crystal  case  functional  remark  ²⁹Si a_iso [MHz]  b(²⁹Si) (A∥ = a + 2b) [MHz]
Si  substitutional Pt dopant (PtSi), charge +1, spin 1/2, about C3v symmetry, nucleus: Si with 4 Si at 2.36 Å, 9.81 Å from the atom with the most spin, mean of 3 alike  HSE06  rough, as it's sensitive to the k-mesh; the isotropic part lacks core polarization  -2.83  -1.13